Simulation summary

Compound, Symmetry, Case, Method, Remark, Result
monoclinic InGa3TeSe3, "Cm, No. 8", -, r2SCAN+D3(BJ), -, lattice parameter a 16.92 Å; unit-cell edge length b 3.888 Å; c-axis lattice parameter 6.742 Å; D_calc 5.201 g/cc; avg. NN distance r_NN 2.508 Å; interaxial angle β in the conventional cell 97.69 deg
trigonal Mg3STe2, "P-3m1, No. 164", +1% (10-10) biaxial strain, DD-r2SCANH, -, calculated VBM–CBM gap 1.52 eV
Ta4Nb2Mo3W3, I4/mmm, -, DFT (PBEsol), -, longitudinal acoustic velocity (polycrystalline average) 4.962 km s⁻¹; polycrystalline transverse sound velocity 2.394 km s⁻¹; θ_D^el 315.3 K
monoclinic Ba2BiNbO6, "C2/m, No. 12", -, r2SCAN+D3(BJ), -, E_form -2.74 eV/atom
hexagonal Zr2Ag2GaAl, "P-6m2, No. 187", -, DFT-LDA, doubtful: it includes the strain energy of another functional's geometry, E_form -0.33 eV/atom
monoclinic W2GeSi3, "Cm, No. 8", -, r2SCAN+SOC, -, calculated VBM–CBM gap 0.00 eV
rhombohedral InGa4P4Sb, "R3m, No. 160", -, r2SCAN-L, doubtful: the gap is so narrow that the bands may be crossed or inverted, calculated VBM–CBM gap 0.13 eV
tetragonal AuGaS2, "I-42m, No. 121", -, DFT (PBEsol), -, volume 23.2 A^3/atom
orthorhombic NbPd2, "Immm, No. 71", -, HSE03, -, calculated VBM–CBM gap 0.00 eV
hexagonal BaZnSi, "P63/mmc, No. 194", -, DFT (PBEsol), -, e-ph resistivity at room temperature (I ∥ ab) 54.20 uOhm cm; c-axis electron-phonon resistivity at room temperature 149.5 uOhm cm; electron-phonon coupling constant λ 0.302; electron mean free path at room temperature 6.525 nm
CsAlS2, Ama2, -, PET-OMAD-S (machine-learned potential), -, E_form -1.33 eV/atom
CoAlGe, P4/nmm, "+2% biaxial strain in the (110) plane, other dimensions held", hybrid DFT (HSE06), -, magnetic moment 0.27 μ_B/atom
tetragonal CaHfN2, "P4/nmm, No. 129", -, mBEEF, -, hole effective mass (harmonic mean over directions) 0.658 m_e
Cs2BaCd2Se4, C2/m, +3.6% uniaxial strain along [100], DFT (r2SCAN), -, maximum distance from Ba to its first-shell neighbors 3.928 Å; mean ε_trans -0.567 %
rhombohedral ZnSiN2, "R3m, No. 160", pressurized to 20 GPa, PBEsol on HSE06 bands with spin–orbit coupling, -, "μ_n (directional avg., T = 300 K) 301.7 cm2/V·s; μ_n (⊥ c, T = 300 K) 336.0 cm2/V·s; c-axis electron mobility at room temperature 233.3 cm2/V·s"
monoclinic Zn2P2O7, "C2/c, No. 15", -, DFT (PBEsol), without LO-TO splitting, highest-frequency Γ mode without LO–TO splitting 1191 cm⁻¹